r2SCAN predicts that Al5Y6Li (#65) has a unscreened plasma energy of free electrons of 2.45 eV, a lowest plasmon of 13.20 eV, a sunlight absorbed by an opaque piece of 45 %, a daylight through a 10 nm film of 19 %, a width of hyperbolic range of 0.00 eV and a mean interband ε2 from 800 to 2500 nm of 20.
r2SCAN predicts that Al2In3Sr3 (#12) has a unscreened plasma energy of free electrons of 3.46 eV, a least unscreened plasma energy over polarisations of 3.02 eV, a lowest plasmon of 10.52 eV, a plasmonic quality −ε1/ε2 at 633 nm of 0.21, a sunlight absorbed by an opaque piece of 39 % and a daylight through a 10 nm film of 27 %.
r2SCAN predicts that Sr2AlSi2 (C2/m) has a unscreened plasma energy of free electrons of 2.36 eV, a least unscreened plasma energy over polarisations of 1.67 eV, a lowest plasmon of 12.61 eV, a sunlight absorbed by an opaque piece of 57 %, a daylight through a 10 nm film of 34 % and a width of hyperbolic range of 0.00 eV.
r2SCAN gives Al2Ga9Sr3 (#71) a unscreened plasma energy of free electrons of 5.04 eV, a least unscreened plasma energy over polarisations of 4.64 eV, a lowest plasmon of 13.09 eV, a plasmonic quality −ε1/ε2 at 633 nm of 0.10, a sunlight absorbed by an opaque piece of 33 % and a daylight through a 10 nm film of 14 %.
r2SCAN predicts that Al5Ga5Ag2 (#12) has a unscreened plasma energy of free electrons of 7.10 eV, a least unscreened plasma energy over polarisations of 6.31 eV, a lowest plasmon of 13.43 eV, a plasmonic quality −ε1/ε2 at 633 nm of 1.7, a sunlight absorbed by an opaque piece of 13 % and a daylight through a 10 nm film of 9 %.
r2SCAN predicts that Ni6TiGe (#123) has a unscreened plasma energy of free electrons of 2.29 eV, a least unscreened plasma energy over polarisations of 2.22 eV, a lowest plasmon of 16.21 eV, a plasmonic quality −ε1/ε2 at 633 nm of 0.32, a sunlight absorbed by an opaque piece of 35 % and a daylight through a 10 nm film of 15 %.
r2SCAN predicts that CuCaSr (#12) has a unscreened plasma energy of free electrons of 3.50 eV, a least unscreened plasma energy over polarisations of 3.02 eV, a lowest plasmon of 8.74 eV, a plasmonic quality −ε1/ε2 at 633 nm of 1.4, a sunlight absorbed by an opaque piece of 30 % and a daylight through a 10 nm film of 56 %.
r2SCAN gives HoCuPb (P63/mmc) a unscreened plasma energy of free electrons of 3.24 eV, a least unscreened plasma energy over polarisations of 2.29 eV, a lowest plasmon of 13.69 eV, a plasmonic quality −ε1/ε2 at 633 nm of 0.26, a sunlight absorbed by an opaque piece of 46 % and a daylight through a 10 nm film of 32 %.
r2SCAN gives MoSc2C3 (#55) a unscreened plasma energy of free electrons of 2.67 eV, a least unscreened plasma energy over polarisations of 1.69 eV, a lowest plasmon of 19.98 eV, a sunlight absorbed by an opaque piece of 51 %, a daylight through a 10 nm film of 35 % and a width of hyperbolic range of 0.00 eV.
r2SCAN gives Nb2Ru5AlSi2 (P4/mbm) a unscreened plasma energy of free electrons of 2.72 eV, a least unscreened plasma energy over polarisations of 1.48 eV, a lowest plasmon of 22.31 eV, a sunlight absorbed by an opaque piece of 45 %, a daylight through a 10 nm film of 20 % and a width of hyperbolic range of 0.11 eV.
r2SCAN gives CoRuGa2 (P4/mmm) a unscreened plasma energy of free electrons of 4.61 eV, a lowest plasmon of 20.01 eV, a plasmonic quality −ε1/ε2 at 633 nm of 0.06, a sunlight absorbed by an opaque piece of 44 %, a daylight through a 10 nm film of 27 % and a mean interband ε2 from 800 to 2500 nm of 29.
r2SCAN+rVV10 gives TaTl5Se6 (#12) a unscreened plasma energy of free electrons of 2.03 eV, a least unscreened plasma energy over polarisations of 1.68 eV, a lowest plasmon of 12.48 eV, a sunlight absorbed by an opaque piece of 60 %, a daylight through a 10 nm film of 38 % and a width of hyperbolic range of 0.28 eV.
r2SCAN gives CuPt6CaB2 (#191) a unscreened plasma energy of free electrons of 5.81 eV, a least unscreened plasma energy over polarisations of 4.91 eV, a lowest plasmon of 17.10 eV, a plasmonic quality −ε1/ε2 at 633 nm of 0.49, a sunlight absorbed by an opaque piece of 35 % and a daylight through a 10 nm film of 24 %.
r2SCAN gives nickel germanide (#194) a unscreened plasma energy of free electrons of 7.39 eV, a least unscreened plasma energy over polarisations of 5.82 eV, a lowest plasmon of 18.62 eV, a plasmonic quality −ε1/ε2 at 633 nm of 0.11, a sunlight absorbed by an opaque piece of 34 % and a daylight through a 10 nm film of 27 %.
r2SCAN gives Sn5Ga2Sr5 (#12) a unscreened plasma energy of free electrons of 2.72 eV, a least unscreened plasma energy over polarisations of 1.15 eV, a lowest plasmon of 11.55 eV, a plasmonic quality −ε1/ε2 at 633 nm of 0.01, a sunlight absorbed by an opaque piece of 50 % and a daylight through a 10 nm film of 30 %.
r2SCAN predicts that AlGa2Sr2 (#12) has a unscreened plasma energy of free electrons of 2.67 eV, a least unscreened plasma energy over polarisations of 1.65 eV, a lowest plasmon of 11.89 eV, a sunlight absorbed by an opaque piece of 46 %, a daylight through a 10 nm film of 22 % and a width of hyperbolic range of 0.00 eV.
r2SCAN gives Zn2Au5Sr4 (#10) a unscreened plasma energy of free electrons of 3.98 eV, a least unscreened plasma energy over polarisations of 3.77 eV, a lowest plasmon of 8.04 eV, a plasmonic quality −ε1/ε2 at 633 nm of 0.66, a sunlight absorbed by an opaque piece of 38 % and a daylight through a 10 nm film of 43 %.
r2SCAN+rVV10 gives La6P3TeSe2 (#12) a unscreened plasma energy of free electrons of 3.55 eV, a least unscreened plasma energy over polarisations of 3.17 eV, a lowest plasmon of 1.50 eV, a width of clear window above plasmon of 0.53 eV, a sunlight absorbed by an opaque piece of 61 % and a daylight through a 10 nm film of 70 %.
r2SCAN predicts that Y8GaGe5 (I-4) has a unscreened plasma energy of free electrons of 1.84 eV, a least unscreened plasma energy over polarisations of 1.66 eV, a lowest plasmon of 14.61 eV, a sunlight absorbed by an opaque piece of 52 %, a daylight through a 10 nm film of 32 % and a width of hyperbolic range of 0.00 eV.
r2SCAN predicts that Pt4Pd4Mn (#139) has a unscreened plasma energy of free electrons of 5.59 eV, a least unscreened plasma energy over polarisations of 5.51 eV, a plasmonic quality −ε1/ε2 at 633 nm of 0.56, a sunlight absorbed by an opaque piece of 29 %, a daylight through a 10 nm film of 20 % and a width of hyperbolic range of 0.00 eV.
r2SCAN predicts that NpCoBeP2 (I-4m2) has a unscreened plasma energy of free electrons of 3.32 eV, a lowest plasmon of 18.33 eV, a sunlight absorbed by an opaque piece of 47 %, a daylight through a 10 nm film of 28 % and a mean interband ε2 from 800 to 2500 nm of 28.
r2SCAN predicts that PtSc2P (#38) has a unscreened plasma energy of free electrons of 3.44 eV, a least unscreened plasma energy over polarisations of 2.55 eV, a lowest plasmon of 15.33 eV, a sunlight absorbed by an opaque piece of 52 %, a daylight through a 10 nm film of 23 % and a width of hyperbolic range of 0.26 eV.
r2SCAN predicts that ZrSc2As2 (#127) has a unscreened plasma energy of free electrons of 2.44 eV, a least unscreened plasma energy over polarisations of 2.20 eV, a lowest plasmon of 17.79 eV, a sunlight absorbed by an opaque piece of 53 %, a daylight through a 10 nm film of 30 % and a width of hyperbolic range of 0.00 eV.
r2SCAN gives AuAg2Sc (#59) a unscreened plasma energy of free electrons of 4.25 eV, a least unscreened plasma energy over polarisations of 3.53 eV, a lowest plasmon of 10.25 eV, a plasmonic quality −ε1/ε2 at 633 nm of 0.00, a sunlight absorbed by an opaque piece of 43 % and a daylight through a 10 nm film of 30 %.